When one impact of a neutral 50 eV Ar atom on amorphous SiO2 with 4.1 Si-CH3 per nm² (incident along the normal, on a line that passes 0.98 Å from H 1.2 Å above the top and 1.54 Å from H 1.4 Å above the top, slab at 0 K) is calculated with r2SCAN molecular dynamics (remark: not checked against measurements; the total energy wasn't well conserved; the slab is thin for this impact; one trajectory, not a mean; a learned potential made the glass), the kinetic energy of the transmitted Ar is 3.04 eV and the share of its energy that the transmitted Ar keeps is 6.1 %.